Within G0W0@ωB97X-D3(BJ)//ωB97X-D3(BJ), gaseous SeOCl2 (name: dichlorooxoselenium) (remark: not checked against measurements) is found to have an E_B of occupied level 10 (numbered from the HOMO, degenerate levels grouped) of 21.6 eV, an E_B of occupied level 11 (numbered from the HOMO, degenerate levels grouped) of 25.9 eV, an E_B of occupied level 12 (numbered from the HOMO, degenerate levels grouped) of 26.9 eV and an E_B of occupied level 13 (numbered from the HOMO, degenerate levels grouped) of 31.8 eV.
Within HSE06 on r2SCAN+rVV10 geometries, a free-standing (100) film of 6 cation layers cut from cubic (fluorite, Fm-3m) CeO2 (at +2% biaxial strain, bare) (remark: this method missed its lab check; the k-mesh can miss a band edge) is found to have an IP (bulk VBM, average of both sides) of 8.12 eV.
Within HSE06 on r2SCAN geometries, an O atom (bonded to 2 In and 2 Zn; 3.42 Å from the defect) at an O vacancy holding two H (charge +2; as one H on metal and a hydroxyl; the missing O was bonded to 1 In and 2 Zn; nearest metals Zn at 1.7 Å, In at 2.1 Å, Zn at 2.5 Å, In at 3.4 Å and In at 3.5 Å) in amorphous In-Zn oxide (In:Zn = 2:1) (remark: such values missed their lab check; a learned potential made the glass; the sign means little, as η is near 1) is found to have a ¹⁷O quadrupole coupling C_Q (eQV_zz/h) of 3.40 MHz.
Within r2SCAN on PBEsol geometries, random substitution of silicon by gallium in TiSi₂ (titanium disilicide) in Fddd, no. 70 (4% of Si sites, equivalent to 2.9 per 100 total lattice sites) is found to have an estimated relative weight of Ti states in the Fermi-level PDOS of 82 %, an estimated relative weight of Si states in the Fermi-level PDOS of 16 % and an estimated relative weight of Ga states in the Fermi-level PDOS of 2 %.